formula & space group & system & method & net magnetization [Bohr magnetons per atom] & observed \\
\hline
monoclinic BiFeTa2O8 & No. 8 & uniaxial [010] strain of +2% & PBEsol & 0.42 & - \\
tetragonal Ba4MoCr3O12 & No. 139 & - & r2SCAN & 0.10 & - \\
hexagonal WVS2Se2 & No. 187 & - & LDA (VWN) & 0.09 & - \\
Co2ZnAs & Fm-3m & - & PBE & 0.34 & - \\
CaLaNiO4 & Cmcm & - & r2SCAN & 0.14 & - \\
rhombohedral Mg2Mn3AlSe8 & No. 166 & - & PBE & 0.86 & - \\
NaMnAs & P4/nmm & on the lattice of NaMnP & PBE & 0.53 & - \\
orthorhombic SrCo2CO & No. 69 & - & PBE & 0.03 & - \\
tetragonal FeNi & No. 123 & constrained to the FePt lattice & PBEsol & 1.75 & unstrained Fe0.5Ni0.5 (alloy, Fm-3m): saturation moment per atom 1.56 μB (single crystal, 300 K, disordered, volume magnetization) \\
tetragonal FePdCo2 & No. 139 & +1.2% isotropic strain within the (001) plane & PBEsol & 1.63 & - \\
rhombohedral LaFeO3 & R-3c & -3% biaxial strain in the (0001) plane & PBE & 0.00 & unstrained LaFeO3 (orthorhombic perovskite, Pnma): saturation moment per atom 0.0088 μB (single crystal, in a saturating field, weak ferromagnetic moment of canted antiferromagnet, bulk) \\
monoclinic Mn3Al2VO8 & No. 12 & - & r2SCAN & 0.26 & - \\
trigonal Fe2Pt & No. 164 & - & PBEsol & 1.93 & - \\
trigonal MnZnO2 & No. 156 & - & rSCAN & 1.25 & - \\
CuMnSb & I-4m2 & -1% biaxial strain in the (001) plane & PBEsol & 0.00 & - \\
trigonal VSe2 & No. 164 & constrained to the SnSe2 lattice & LDA & 0.38 & - \\
L10 MnGa & No. 123 & - & LAK & 1.42 & - \\
orthorhombic VNbO4 & No. 65 & - & AM05 & 0.31 & - \\
rhombohedral CoV2RuO6 & No. 146 & -1% isotropic strain within the (0001) plane & LDA & 0.30 & - \\
monoclinic CoPd & No. 12 & +1% isotropic strain within the (100) plane & PBE & 1.11 & unstrained CoPd (Fm-3m): saturation moment per atom 1.16 μB (extrapolated to 0 K and infinite field, magnetic induction) \\
hexagonal CuIn2GeO6 & No. 187 & +1.5% isotropic strain within the (11-20) plane & PBEsol+D3(BJ) & 0.10 & - \\
HfMn6Sn6 & P6/mmm & - & r2SCAN & 1.08 & - \\
Pt4GeV & P-6m2 & +2.4% biaxial strain in the (0001) plane & LDA & 0.19 & - \\
triclinic TiVP4O14 & No. 1 & -1% isotropic strain within the (001) plane & PBE & 0.05 & - \\